Computed values

Q: What does r2SCAN give for D03 LaMg3?
A: The lanthanum 5d occupation number per atom is 3.6, the occupied La 5d band center relative to the Fermi level is -1.45 eV, the lanthanum 4f occupation number per atom is 0.1 and the occupied La 4f band center relative to the Fermi level is -0.68 eV.

Q: What does r2SCAN give for NiSeY2 (space group Cmcm, orthorhombic)?
A: The yttrium 4d occupation number per atom is 2.1, the occupied Y 4d band center relative to the Fermi level is -2.53 eV, the nickel 3d occupation number per atom is 8.9, the occupied Ni 3d band center relative to the Fermi level is -1.79 eV, the selenium 4p occupation number per atom is 4.6 and the occupied Se 4p band center relative to the Fermi level is -4.75 eV.

Task: estimate the r2SCAN result for GaLaMgSc (space group F-43m, cubic).
Answer: gallium 4s occupation number per atom 1.3, occupied Ga 4s band center relative to the Fermi level -6.06 eV, gallium 4p occupation number per atom 2.6 and occupied Ga 4p band center relative to the Fermi level -1.75 eV

Task: estimate the r2SCAN result for Cu2MnPd6 (space group C2/m, monoclinic).
Answer: manganese 3d occupation number per atom 5.4, occupied Mn 3d band center relative to the Fermi level -2.94 eV, palladium 4d occupation number per atom 9.4, occupied Pd 4d band center relative to the Fermi level -2.51 eV, copper 3d occupation number per atom 9.8 and occupied Cu 3d band center relative to the Fermi level -2.11 eV

Task: estimate the r²SCAN+rVV10 result for Ag(BF4)2 (space group C2/m).
Answer: silver 4d occupation number per atom 9.3, band center ε_4d − E_VBM of occupied Ag states -1.92 eV, boron 2p occupation number per atom 0.8, band center ε_2p − E_VBM of occupied B states -5.05 eV, fluorine 2p occupation number per atom 5.5 and band center ε_2p − E_VBM of occupied F states -2.88 eV

Task: estimate the r²SCAN+rVV10 result for C2H12F6N2Si (space group Pnnm, orthorhombic).
Answer: nitrogen 2p occupation number per atom 4.1, band center ε_2p − E_VBM of occupied N states -5.15 eV, hydrogen 1s occupation number per atom 0.6, band center ε_1s − E_VBM of occupied H states -4.35 eV, silicon 3p occupation number per atom 0.6 and band center ε_3p − E_VBM of occupied Si states -3.84 eV

Q: What does r2SCAN give for AgNbZn2 (space group P4/mmm, tetragonal)?
A: The niobium 4d occupation number per atom is 4.8, the occupied Nb 4d band center relative to the Fermi level is -1.99 eV, the silver 4d occupation number per atom is 9.9, the occupied Ag 4d band center relative to the Fermi level is -5.26 eV, the zinc 3d occupation number per atom is 10 and the occupied Zn 3d band center relative to the Fermi level is -7.52 eV.

Task: estimate the r2SCAN result for AgS2Sb (space group P2/c, monoclinic).
Answer: silver 4d occupation number per atom 9.9, band center ε_4d − E_VBM of occupied Ag states -3.20 eV, antimony 5s occupation number per atom 1.8, band center ε_5s − E_VBM of occupied Sb states -8.66 eV, antimony 5p occupation number per atom 2.4 and sulfur 3p occupation number per atom 4.7

Q: What does r2SCAN give for Pt2ScSrZn2 (space group P-3m1, trigonal)?
A: The scandium 3d occupation number per atom is 1.9, the occupied Sc 3d band center relative to the Fermi level is -2.69 eV, the platinum 5d occupation number per atom is 9.3, the occupied Pt 5d band center relative to the Fermi level is -3.27 eV, the zinc 3d occupation number per atom is 10 and the occupied Zn 3d band center relative to the Fermi level is -7.42 eV.

Q: What does r²SCAN+rVV10 give for Ca6RuTe2 (space group P-62m)?
A: The ruthenium 4d occupation number per atom is 8.3, the occupied Ru 4d band center relative to the Fermi level is -1.20 eV, the tellurium 5s occupation number per atom is 1.9, the occupied Te 5s band center relative to the Fermi level is -12.43 eV, the tellurium 5p occupation number per atom is 5.3 and the occupied Te 5p band center relative to the Fermi level is -4.13 eV.

Task: estimate the r2SCAN result for BiCo2Ti8 (space group C2/m, monoclinic).
Answer: bismuth 6p occupation number per atom 3.9 and occupied Bi 6p band center relative to the Fermi level -3.73 eV

Task: estimate the r²SCAN+rVV10 result for CuPS3 (space group R-3, rhombohedral).
Answer: copper 3d occupation number per atom 9.5, occupied Cu 3d band center relative to the Fermi level -2.65 eV, phosphorus 3p occupation number per atom 3.0, sulfur 3p occupation number per atom 4.5 and occupied S 3p band center relative to the Fermi level -3.40 eV

Task: estimate the r2SCAN result for Co2Ga2La (space group Fmmm, orthorhombic).
Answer: lanthanum 5d occupation number per atom 2.3, occupied La 5d band center relative to the Fermi level -2.40 eV, lanthanum 4f occupation number per atom 0.2, occupied La 4f band center relative to the Fermi level -1.50 eV, cobalt 3d occupation number per atom 7.8 and occupied Co 3d band center relative to the Fermi level -1.97 eV

Task: estimate the r2SCAN result for Al2Ni9V (space group P4/mmm, tetragonal).
Answer: vanadium 3d occupation number per atom 3.9, occupied V 3d band center relative to the Fermi level -2.87 eV, nickel 3d occupation number per atom 8.9, occupied Ni 3d band center relative to the Fermi level -2.13 eV, aluminum 3p occupation number per atom 2.4 and occupied Al 3p band center relative to the Fermi level -4.36 eV

Q: What does r²SCAN+rVV10 give for AgBr6Na2Tl3 (space group C2/m, monoclinic)?
A: The thallium 6s occupation number per atom is 1.9, the band center ε_6s − E_VBM of occupied Tl states is -4.03 eV, the thallium 6p occupation number per atom is 0.8, the silver 4d occupation number per atom is 9.9, the band center ε_4d − E_VBM of occupied Ag states is -2.12 eV and the bromine 4p occupation number per atom is 5.5.

Task: estimate the r2SCAN result for LaNaO7P2 (space group Pnma, orthorhombic).
Answer: oxygen 2p occupation number per atom 5.0 and band center ε_2p − E_VBM of occupied O states -2.61 eV

Q: What does r2SCAN give for Ba3In4Zn (space group Pmmn, orthorhombic)?
A: The barium 5p occupation number per atom is 6.0, the occupied Ba 5p band center relative to the Fermi level is -14.27 eV, the zinc 3d occupation number per atom is 10, the occupied Zn 3d band center relative to the Fermi level is -7.38 eV, the indium 5s occupation number per atom is 1.4 and the occupied In 5s band center relative to the Fermi level is -5.05 eV.

Task: estimate the r2SCAN result for CoIr2Te6 (space group C2/m, monoclinic).
Answer: cobalt 3d occupation number per atom 7.9, occupied Co 3d band center relative to the Fermi level -2.06 eV, iridium 5d occupation number per atom 8.0, occupied Ir 5d band center relative to the Fermi level -3.15 eV, tellurium 5s occupation number per atom 1.8 and occupied Te 5s band center relative to the Fermi level -12.05 eV

Task: estimate the r2SCAN result for BaGa2O3S (space group Imm2, orthorhombic).
Answer: barium 5p occupation number per atom 5.9, band center ε_5p − E_VBM of occupied Ba states -10.74 eV, gallium 4s occupation number per atom 0.6, band center ε_4s − E_VBM of occupied Ga states -5.64 eV, gallium 4p occupation number per atom 1.0 and band center ε_4p − E_VBM of occupied Ga states -3.73 eV

Q: What does r²SCAN+rVV10 give for I8In2Pt (space group C2/m, monoclinic)?
A: The platinum 5d occupation number per atom is 8.9, the band center ε_5d − E_VBM of occupied Pt states is -1.90 eV, the indium 5s occupation number per atom is 1.1, the band center ε_5s − E_VBM of occupied In states is -5.87 eV, the indium 5p occupation number per atom is 1.6 and the iodine 5p occupation number per atom is 5.2.

Q: What does r2SCAN give for Al4IrNiSc2 (space group Amm2, orthorhombic)?
A: The aluminum 3p occupation number per atom is 2.4 and the occupied Al 3p band center relative to the Fermi level is -3.18 eV.

Q: What does r2SCAN give for O2RbSb (space group C2/c, monoclinic)?
A: The oxygen 2p occupation number per atom is 5.1 and the band center ε_2p − E_VBM of occupied O states is -2.74 eV.

Task: estimate the r²SCAN+rVV10 result for C14H16F2N2O3 (space group P-1, triclinic).
Answer: nitrogen 2p occupation number per atom 3.2, band center ε_2p − E_VBM of occupied N states -5.29 eV, fluorine 2p occupation number per atom 5.2 and band center ε_2p − E_VBM of occupied F states -6.83 eV

Q: What does r²SCAN+rVV10 give for C28H22Ag2Cl2O8 (space group P-1, triclinic)?
A: The silver 4d occupation number per atom is 9.8, the band center ε_4d − E_VBM of occupied Ag states is -2.87 eV, the hydrogen 1s occupation number per atom is 0.7, the band center ε_1s − E_VBM of occupied H states is -6.28 eV, the carbon 2p occupation number per atom is 2.9 and the band center ε_2p − E_VBM of occupied C states is -5.21 eV.